DFT results

compound	case	method	remark	ΔE_seg for the lowest-energy segregation site, bulk NiAl substitutional reference (negative = attractive) [eV]
W_Ni substitutional defect at the NiAl(110)/Ru(0001) coincidence-lattice interface	one solute atom per 0.93 nm², matched at 8:15 surface cells, rotated by 30°, Ru strained by -0.2% and -2.2%	GGA-PBEsol	not checked against measurements; an idealized interface, with no sites tried inside the Ru	-0.93
Cu substituting for Ni at the coincidence interface of NiAl(110) with N-terminated wurtzite AlN(000-1)	one solute atom per 0.93 nm², matched at 8:11 surface cells, rotated by 12.4°, AlN strained by 3.7% and -2.7%	GGA-PBEsol	not checked against measurements; an idealized interface, with no sites tried inside the AlN	-0.51